At the LDA level, the (010) surface of HfTiGe2 (space group Amm2) (7.5 Å film) shows a γ_surf of 1.90 J/m2. According to revPBE, the (010) surface of FeNiB2 (space group P21/m) (9.0 Å film) (remark: doubtful: it includes the strain energy of another functional's geometry) has a γ_surf of 2.70 J/m2. According to PBE, the (110) surface of L10 AuAg (space group P4/mmm) (10.3 Å film) has a γ_surf of 0.88 J/m2. According to PET-MAD-S 1.6 (machine-learned potential), the (11-20) facet of sodium yttrium tetrafluoride (space group R-3m) (7.9 Å film) has a γ_surf of 0.63 J/m2. At the PBE level, the (001) facet of ZrHfN2 (space group I4_1/amd) (6.8 Å film) (remark: doubtful: it includes the strain energy of another functional's geometry) shows a γ_surf of 1.36 J/m2. At the LDA level, the (0001) facet of InScO3 (space group R-3) (14.3 Å film) (remark: doubtful: it includes the strain energy of another functional's geometry) shows a γ_surf of 1.36 J/m2. At the SevenNet-l3i5 (machine-learned potential) level, the (001) facet of MoSi2-type CuHf2 (22.3 Å film) shows a γ_surf of 1.65 J/m2. According to MACE-MPA-0 (machine-learned potential), the (111) facet of Th3Y (space group Pm-3m) (5.7 Å film) has a γ_surf of 0.87 J/m2. At the PBEsol level, the (010) facet of ditantalum pentoxide (space group Pmmn) (19.7 Å film) (remark: doubtful: it includes the strain energy of another functional's geometry) shows a γ_surf of 0.80 J/m2. According to PET-OMat-S (machine-learned potential), the (110) surface of GeAlAsSe (space group P4/mmm) (11.0 Å film) has a γ_surf of 0.21 J/m2. According to PBEsol, the (11-20) surface of Pb2SeTe (space group R-3m) (8.9 Å film) has a γ_surf of 0.34 J/m2. According to PBE, the (001) facet of rock-salt yttrium monosulphide (13.8 Å film) has a γ_surf of 0.52 J/m2. At the LDA level, the (100) facet of zirconium(IV) oxide (space group Pca2_1) (10.6 Å film) (remark: doubtful) shows a γ_surf of 1.70 J/m2. Measurements on ZrO2 (monoclinic, P21/c) find a mean surface energy of 2.9 J/m² (surface enthalpy, hydrated surface, averaged over facets, calorimetry on nanoparticles). According to rev-vdW-DF2, the (100) facet of GaTiSb (space group Fdd2) (6.6 Å film) (remark: doubtful: it includes the strain energy of another functional's geometry) has a γ_surf of 1.36 J/m2. At the PBE level, the (11-20) facet of aluminum trihydride (space group R-3c) (4.4 Å film) (remark: doubtful: it includes the strain energy of another functional's geometry) shows a γ_surf of 0.54 J/m2. At the PBE level, the (100) facet of diindium pentatelluride (space group I4/m) (12.0 Å film) (remark: doubtful: it includes the strain energy of another functional's geometry) shows a γ_surf of 0.14 J/m2. According to PET-OMat-S (machine-learned potential), the (11-20) facet of GeSi3C3Sn (space group P3m1) (6.7 Å film) has a γ_surf of 1.03 J/m2. At the r²SCAN level, the (001) facet of B20 osmium monosilicide (4.7 Å film) (remark: doubtful: it includes the strain energy of another functional's geometry) shows a γ_surf of 2.67 J/m2. At the r²SCAN level, the (11-20) facet of ZnGaScO4 (space group R3m) (8.2 Å film) shows a γ_surf of 1.26 J/m2. At the PET-OMAD-S (machine-learned potential) level, the (11-20) surface of MoOs (space group P-6m2) (6.9 Å film) shows a γ_surf of 3.14 J/m2. According to PBE, the (11-20) facet of AlGaAsSb (space group P3m1) (6.3 Å film) has a γ_surf of 0.49 J/m2. At the PET-OMAD-S (machine-learned potential) level, the (111) surface of L12 NiAu3 (space group Pm-3m) (4.6 Å film) shows a γ_surf of 1.15 J/m2. According to PBEsol, the (10-10) facet of CrVSe2 (space group P-3m1) (6.3 Å film) (remark: not the ground state) has a γ_surf of 0.56 J/m2. According to LDA, the (010) surface of PtNiSi2 (space group Pmc21) (17.6 Å film) (remark: doubtful: it includes the strain energy of another functional's geometry) has a γ_surf of 2.43 J/m2.